First-principles data

- La4N2TeSe2 in C2/m, monoclinic: r2SCAN+rVV10 shifted to the HSE06 gap refractive index at 45° from [001] at a wavelength of 589 nm 2.82, refractive index n_b at 589 nm 2.88, index of refraction at 589 nm along a principal axis tilted 16° from a 2.94
- C10H10CuN2O6P2 in P-1, triclinic: r2SCAN+rVV10 shifted to the HSE06 gap refractive index at 35° from [001] at a wavelength of 589 nm 1.50, index of refraction at 589 nm along a principal axis tilted 34° from a 1.76, RI at 589 nm (vibration direction 50° from b) 1.78
- Rb2ZrBr2Cl4 in I4/mmm: r2SCAN+rVV10 shifted to the HSE06 gap n_o(589 nm) 1.85, refractive index n_c at 589 nm 1.91
- CsAgPuBr5 in C2/c, monoclinic: r2SCAN+rVV10 shifted to the HSE06 gap index of refraction at 589 nm along a principal axis tilted 11° from a 1.79, refractive index at 30° from [001] at a wavelength of 589 nm 1.81, refractive index n_b at 589 nm 1.81
- Zr2Pd2InBi in I-42d, tetragonal: r2SCAN shifted to the HSE06 gap n_o(589 nm) 5.15, refractive index n_c at 589 nm 5.42
- BaCr2Se4 in Pmmn, orthorhombic: r2SCAN+rVV10 shifted to the HSE06 gap n (E ∥ a, λ = 589 nm) 3.52, refractive index n_b at 589 nm 3.27, refractive index n_c at 589 nm 3.77
- PrYCu2O4 in P-3m1, trigonal: r2SCAN shifted to the HSE06 gap n_o(589 nm) 2.20, refractive index n_c at 589 nm 2.03
- Ba6Sn7S20 in C2/c, monoclinic: r2SCAN+rVV10 shifted to the HSE06 gap refractive index n_b at 589 nm 2.46, refractive index at 45° from [001] at a wavelength of 589 nm 2.52, index of refraction at 589 nm along a principal axis tilted 44° from a 2.53
- C30H28F4N12O6 in P-1, triclinic: r2SCAN+rVV10 shifted to the HSE06 gap RI at 589 nm (vibration direction 29° from b) 1.59, index of refraction at 589 nm along a principal axis tilted 39° from a 1.70, refractive index at 29° from [001] at a wavelength of 589 nm 1.79
- Sr8Bi4H2O in I4/mmm: r2SCAN shifted to the HSE06 gap + SOC n_o(589 nm) 3.58, refractive index n_c at 589 nm 3.70
- LiPb2YTe4 in P2/m, monoclinic: r2SCAN shifted to the HSE06 gap + SOC refractive index n for 589 nm light polarised nearly normal to the b–c plane 3.96, refractive index n_b at 589 nm 4.30, refractive index at 4° from [001] at a wavelength of 589 nm 4.47
- KPbCuCl6 in C2, monoclinic: r2SCAN+rVV10 shifted to the HSE06 gap refractive index at 23° from [001] at a wavelength of 589 nm 2.07, index of refraction at 589 nm along a principal axis tilted 29° from a 2.26, refractive index n_b at 589 nm 2.49
- NaAlSeS in Cc, monoclinic: r2SCAN shifted to the HSE06 gap refractive index at 12° from [001] at a wavelength of 589 nm 2.09, refractive index n_b at 589 nm 2.14, index of refraction at 589 nm along a principal axis tilted 31° from a 2.16
- ordered Ba0.8Ca0.2TiO3 in P4/mmm, tetragonal: r2SCAN shifted to the HSE06 gap n_o(589 nm) 2.39, refractive index n_c at 589 nm 2.40
- Li2LaIrH8 in P-3, trigonal: r2SCAN shifted to the HSE06 gap n_o(589 nm) 2.32, refractive index n_c at 589 nm 2.39
- CsTiP2S8 in Cc, monoclinic: r2SCAN+rVV10 shifted to the HSE06 gap refractive index n_b at 589 nm 2.42, refractive index n_c at 589 nm 2.49, refractive index along a* (λ = 589 nm) 2.58
- Ag2ZnSiTe4 in I-4, tetragonal: r2SCAN+rVV10 shifted to the HSE06 gap n_o(589 nm) 3.60, refractive index n_c at 589 nm 3.58
- Mg3FeO4 in P-1, triclinic: r2SCAN+U shifted to the HSE06 gap refractive index at 10° from [001] at a wavelength of 589 nm 1.83, index of refraction at 589 nm along a principal axis tilted 41° from a 1.85, RI at 589 nm (vibration direction 42° from b) 1.87
- K2BiPuSe4 in P2/m: r2SCAN+rVV10 shifted to the HSE06 gap refractive index at 589 nm nearly normal to the ab plane 2.48, index of refraction at 589 nm along a principal axis tilted 6° from a 2.73, refractive index n_b at 589 nm 2.92
- Ag2PdCr2O6 in C2/m, monoclinic: r2SCAN+U shifted to the HSE06 gap refractive index at 589 nm nearly normal to the ab plane 2.42, refractive index n_b at 589 nm 2.63, index of refraction at 589 nm along a principal axis tilted 8° from a 2.67
- NaCa3IrO6 in R-3c, rhombohedral: r2SCAN shifted to the HSE06 gap n_o(589 nm) 1.70, refractive index n_c at 589 nm 1.41
- MnNp2Cl8 in C2/m: r2SCAN+U+rVV10 shifted to the HSE06 gap refractive index at 31° from [001] at a wavelength of 589 nm 1.85, index of refraction at 589 nm along a principal axis tilted 35° from a 1.92, refractive index n_b at 589 nm 2.02
- high-temperature monoclinic BiPO4: r2SCAN shifted to the HSE06 gap index of refraction at 589 nm along a principal axis tilted 34° from a 1.92, refractive index n_b at 589 nm 1.94, refractive index at 41° from [001] at a wavelength of 589 nm 2.01
- CsRbGeS3 in C2/m, monoclinic: r2SCAN+rVV10 shifted to the HSE06 gap refractive index n_b at 589 nm 1.93, index of refraction at 589 nm along a principal axis tilted 12° from a 2.04, refractive index at 48° from [001] at a wavelength of 589 nm 2.06
- Mg2CdZn2Te5 in I-4m2: r2SCAN+rVV10 shifted to the HSE06 gap n_o(589 nm) 2.77, refractive index n_c at 589 nm 2.75
- Sr3ZnCoO6 in P-1, triclinic: r2SCAN+U shifted to the HSE06 gap refractive index at 37° from [001] at a wavelength of 589 nm 2.18, index of refraction at 589 nm along a principal axis tilted 49° from a 2.20, RI at 589 nm (vibration direction 42° from b) 2.33
- Mn3FeCr2(PO4)6 in P1, triclinic: r2SCAN+U shifted to the HSE06 gap refractive index at 45° from [001] at a wavelength of 589 nm 1.87, RI at 589 nm (vibration direction 54° from b) 1.93, index of refraction at 589 nm along a principal axis tilted 14° from a 1.96
- KTl2CeOF5 in I4mm: r2SCAN shifted to the HSE06 gap n_o(589 nm) 1.66, refractive index n_c at 589 nm 1.75
- RbLiHg2Cl6 in R-3: r2SCAN+rVV10 shifted to the HSE06 gap n_o(589 nm) 1.82, refractive index n_c at 589 nm 1.78
- Cs2NbF6 in Cmcm, orthorhombic: r2SCAN shifted to the HSE06 gap n (E ∥ a, λ = 589 nm) 1.55, refractive index n_b at 589 nm 1.55, refractive index n_c at 589 nm 1.54
- MoSb2O6 in P-1: r2SCAN shifted to the HSE06 gap RI at 589 nm (vibration direction 39° from b) 2.39, index of refraction at 589 nm along a principal axis tilted 33° from a 2.45, refractive index at 41° from [001] at a wavelength of 589 nm 2.68
- C13H8Cu2N3O4 in Cc, monoclinic: r2SCAN+rVV10 shifted to the HSE06 gap refractive index at 3° from [001] at a wavelength of 589 nm 1.77, refractive index n_b at 589 nm 1.84, refractive index n for 589 nm light polarised nearly normal to the b–c plane 1.86